First-principles data

Formula & Functional & Remark & Dielectric layer mass density [g/cm³] & Optical permittivity of the dielectric \\
\hline
interface between a-TaO$_{2.14}$N$_{0.24}$ and gallium nitride & DFT (r2SCAN) & a learned potential made the glass & 7.27 & 4.33 \\
interface between a-Al$_{0.5}$Sc$_{0.5}$O$_{0.91}$N$_{0.39}$ and gallium nitride & DFT (r2SCAN) & a learned potential made the glass & 3.29 & 4.01 \\
interface between a-Y$_{0.6}$Al$_{0.4}$O$_{1.29}$N$_{0.14}$ and gallium nitride & DFT (r2SCAN) & a learned potential made the glass & 4.24 & 3.58 \\
amorphous Zr1O1.71N0.19 on 4H-SiC & DFT (r2SCAN) & a learned potential made the glass & 5.19 & 4.75 \\
interface between a-Hf$_{0.5}$Sn$_{0.5}$O$_{1.22}$N$_{0.52}$ and gallium nitride & DFT (r2SCAN) & a learned potential made the glass & 7.63 & 4.96 \\
interface between a-Ta$_{0.9}$La$_{0.1}$O$_{2.4}$ and gallium nitride & DFT (r2SCAN) & a learned potential made the glass & 7.07 & 4.07 \\
interface between a-Al$_{0.9}$Nd$_{0.1}$O$_{0.91}$N$_{0.39}$ and gallium nitride & DFT (r2SCAN) & a learned potential made the glass & 3.38 & 3.28 \\
interface between a-Al$_{0.6}$Be$_{0.4}$O$_{1.3}$ and gallium nitride & DFT (r2SCAN) & a learned potential made the glass & 2.64 & 2.58 \\